## Si2N2O(010)/WSe2(0001)
r2SCAN+rVV10 results
interface separation energy: 0.28 J m⁻²
minimum atom–atom distance between film and substrate: 3.14 Å
interface dipole: 0.26 eV

## Ti2AlN(0001)/B6As(01-12)
r2SCAN+rVV10 results
minimum atom–atom distance between film and substrate: 2.28 Å
interface dipole: 0.60 eV

## MgPt/a-ZrO2
r²SCAN results
remark: a learned potential made the glass; this method failed a lab check: effective work function on HfO₂
effective work function (EWF): 3.882 eV

## LaScO3(001) (orthorhombic perovskite type) with a Ti(0001) overlayer
r2SCAN+rVV10 with HSE06 band edges results
E_c − E_F at the interface: 1.09 eV

## ScAl3(100)/InAs(100)
r2SCAN+rVV10 results
minimum atom–atom distance between film and substrate: 2.53 Å
interface dipole: -0.35 eV

## LaSe on InGaP2(001)
r2SCAN with HSE06 band edges results
remark: this method failed its lab check
E_c − E_F at the interface: 1.21 eV
E_F − E_v at the interface: 0.52 eV

## largely disordered NbTl on amorphous ZrO2 with 4.5 O/nm² between them
r²SCAN results
remark: a learned potential made the glass
work function of the separated electrode: 4.689 eV

## crystalline Nb3WC4 on amorphous HfSiO4 with 2 O/nm² between them
r2SCAN with HSE06 band edges results
remark: a learned potential made the glass; doubtful
E_F − E_v at the interface: 3.443 eV